an O vacancy in amorphous InGaZnO4 of low density (5.53 g/cm³), 168-atom sample no. 4, Fermi level at the conduction band minimum, against ½O2
functional: HSE06 (relaxed in HSE06)
remark: a learned potential made the glass; not checked against measurements; corrected for the glass's own relaxation
lowest formation energy plus long-range migration barrier (charge +2): 3.92 eV